First-principles data

According to PBEsol, HfMnTl4F12 in R-3m, no. 166 (at 6 GPa) (remark: doubtful) has an effective mass of electrons of 7.22 m_e.
At the r2SCAN level, CaO6I2 in C2/c shows an effective mass of electrons of 0.77 m_e.
At the HLE17 level, Sr2GeO2S2 in C2/m, no. 12 shows an effective mass of electrons of 0.47 m_e.
According to v2-sregTM, ZnPb2F6 in I4/mmm, no. 139 has an effective mass of electrons of 0.78 m_e.
According to r2SCAN+D3(BJ), S in P3221 (+4.5% biaxial strain in the (11-20) plane) (remark: doubtful) has an effective mass of electrons of 0.55 m_e.
At the TPSS level, Al2InP2As in P3m1, no. 156 (on the lattice of GaAl2P2As) shows an effective mass of electrons of 0.38 m_e.
At the r2SCAN level, defect chalcopyrite HgGa2Se4 in I-4 shows an effective mass of electrons of 0.14 m_e.
According to MGGAC, C3H9ClSi in P21/m (+5.4% shear strain between [001] and [010]) has an effective mass of electrons of 0.55 m_e.
At the rev-vdW-DF2 level, PbAg2C2O6 in P-3 (on the lattice of CaAg2C2O6) shows an effective mass of electrons of 1.38 m_e.
According to HSE06+D3, HP1-SiS2 has an effective mass of electrons of 0.64 m_e.
At the HSE06 level, AuKS2 in Cmcm, no. 63 shows an effective mass of electrons of 0.53 m_e.
According to PBEsol, Tl2MgSe4 in P-42m, no. 111 (remark: doubtful: the gap is so narrow that the bands may be inverted) has an effective mass of electrons of 0.05 m_e.
At the PBEsol+D3(BJ) level, C22H12N2O2S in P-1, no. 2 (remark: doubtful) shows an effective mass of electrons of 4.86 m_e.
According to r2SCAN+rVV10, Al2Sc2BaO7 in P63/m, no. 176 (at 4.5 GPa) (remark: doubtful) has an effective mass of electrons of 0.55 m_e.
According to r2SCAN+rVV10, C6H12N2PdS4 in P-1 has an effective mass of electrons of 4.71 m_e.
At the HSE06 level, Ga3LiAs2Se2 in P-4m2, no. 115 shows an effective mass of electrons of 0.12 m_e.